Simulation summary

the surface reaction H₂O(ads) → OH(ads) + H(ads) on Ru(101̄5) precovered with 1.8 ethylcyclopentadienyl groups per nm² (cell cross-section 1.69 nm^2) was studied in rev-vdW-DF2 (remark: this method missed its lab check on clean surfaces' barriers; the clean surface's cell may differ in width), where its TS energy shift, covered minus clean surface, gas-referenced equals 0.23 eV.

the reaction CH3CH2I* → CH2CH2I* + H* on Rh(111) precovered with 1.9 (MeCp) per nm² (1.57 nm² cell) was studied in rev-vdW-DF2 (remark: this method missed its lab check on clean surfaces' barriers; only an estimate, as no saddle converged; a reactant or product has no intact minimum; the clean surface's cell may differ in width; further bonds break past the saddle), where its TS energy shift, covered minus clean surface, gas-referenced equals 0.94 eV.